Simulation summary

Eu2ZnSn3 (P6_3/mmc, no. 194) was studied in r2SCAN meta-GGA, where its ΔE_f equals -0.61 eV per atom.